Simulation summary

[HISS] Cl on O's site in amorphous InGaZnO4 (cooled at 270 K/ps), at an O site originally bonded to Zn at 1.87 Å, Zn at 1.98 Å, In at 2.08 Å, In at 2.22 Å (remark: a learned potential made the glass; not checked against measurements; one site in one model; includes a lasting rearrangement of the glass): Fermi level, counted upwards from the conduction band minimum, at which the ion takes two electrons and parts into a neutral O vacancy and a distant ion (charge +1) = 0.21 eV
[hybrid DFT (HSE06)] fluorine substituting for oxygen in amorphous indium gallium zinc oxide (In:Ga:Zn = 4:1:1), at an O site originally bonded to In at 2.05 Å, In at 2.18 Å, In at 2.26 Å, In at 2.46 Å (remark: a learned potential made the glass; not checked against measurements; one site in one model): Fermi level, counted upwards from the conduction band minimum, at which the ion takes two electrons and parts into a neutral O vacancy and a distant ion (charge +1) = 1.03 eV